[DFT-PBEsol] rhombohedral B5P2As2Sb (R3m, #160): computed smallest direct gap = 1.709 eV
[PET-OMAD-S (machine-learned potential)] tetragonal Y4AlBi5 (I4/m, #87): lowest optical phonon at the zone centre (negative if imaginary) = -34.68 cm⁻¹
[DFT-PBEsol] Ruddlesden–Popper Sr4Cr3O10, +0.8% biaxial strain in the (001) plane (remark: not the ground state): density of states within about 0.4 eV of the Fermi level = 0.478 states/eV per atom, spin polarisation near the Fermi level = 87.64 %, largest spin moment on one atom = 1.844 μB, energy relative to the unstrained cell = 1.142 meV/atom, mean in-plane stress, positive in tension = 1.580 GPa
[hybrid DFT (HSE06)] rhombohedral KNa2YCl6 (R3, #146): lattice constant a = 7.154 Å, lattice constant c = 19.51 Å, density = 2.228 g/cm³, mean distance to the nearest neighbour = 2.718 Å, shortest distance from Y to its first shell of neighbours = 2.647 Å, longest distance from Y to its first shell of neighbours = 2.649 Å
[HSE12s] quaternary Heusler CrFeCoGe (F-43m, #216), +1.6% biaxial strain in the (001) plane, other dimensions held: computed band gap = 0.00 eV
[DFT (LDA)] HfGeN2O (I4mm) (remark: doubtful: it includes the strain energy of another functional's geometry): formation energy = -1.47 eV per atom
[DFT-PBEsol] Lu4AlSiNO8 (P21/c): shear modulus (Hill average) = 67.57 GPa, Young's modulus (Hill average) = 176.3 GPa, Poisson's ratio (Hill average) = 0.304, longitudinal speed of sound in a polycrystal = 5.551 km/s, transverse speed of sound in a polycrystal = 2.943 km/s
[DFT (LDA)] L12 FePt3 (Pm-3m), -1.6% biaxial strain in the (001) plane (remark: not the ground state): orbital moment of the most magnetic element = 0.113 μB, energy relative to the unstrained cell = 8.367 meV/atom, mean in-plane stress, positive in tension = -6.162 GPa
[DFT-PBEsol] rhombohedral NiIn2SnO6 (R3, #146): formation energy = -1.42 eV per atom
[hybrid DFT (HSE06)] rhombohedral Al6C3N2 (R-3m, #166), at 12 GPa (remark: doubtful: so small a gap may close between the k-points): computed band gap = 0.05 eV
[HSE06+BSE] SrGeP2O8 (C2/m), +2.4% biaxial strain in the (001) plane: binding energy of the lowest direct exciton = 1.265 eV, reflectance at 589 nm = 7.496 %, refractive index at 589 nm = 1.754
[DFT (r2SCAN)] W2Ru5Ni (Amm2), +2% biaxial strain in the (001) plane (remark: doubtful: the average over energy may be far from the value at the Fermi level itself, and can even change the other way): density of states within about 0.2 eV of the Fermi level = 0.692 states/eV per atom
[DFT (r2SCAN)] tetragonal MgPd5Cu2 (I4/mmm, #139): formation energy = -0.29 eV per atom
[MACE-MPA-0 (machine-learned potential)] rhombohedral AgCu8 (R-3, #148): formation energy = 0.05 eV per atom
[BLYP] Cs2InH5 (P4/mmm), -1% uniaxial strain along [110]: mean electron effective mass = 0.42 electron masses
[hybrid DFT (HSE06)] NbMo7 (P4/mmm): density of states within about 0.2 eV of the Fermi level = 0.383 states/eV per atom
[hybrid DFT (HSE06)] tetragonal NaAlTe2 (I-42d, #122): computed band gap = 3.11 eV
[SevenNet-0 (machine-learned potential)] rhombohedral ordered Mg0.2Hg0.8S0.4Se0.6 (R3m, #160): formation energy = -0.40 eV per atom
[DFT (r2SCAN)] rhombohedral ordered Cd0.625Hg0.375Se0.75Te0.25 (R3m, #160), +1.5% uniaxial strain along [1-100]: volume = 30.8 Å³ per atom
[WC] orthorhombic La2AgAuSn4 (Amm2, #38) (remark: doubtful: it includes the strain energy of another functional's geometry): formation energy = -0.54 eV per atom
[hybrid DFT (HSE06)] tetragonal Ti2Ni2Au (P4/mbm, #127): density of states within about 0.2 eV of the Fermi level = 0.353 states/eV per atom
[DFT-PBEsol] ZnHg3S4 (R3m): computed band gap = 0.00 eV
[hybrid DFT (HSE06)] MgZnS2 (Pmc21), -3.6% uniaxial strain along [010]: volume = 21.0 Å³ per atom
[DFT (LDA)] Hf6ScGaN (F-43m): density of states within about 0.2 eV of the Fermi level = 1.094 states/eV per atom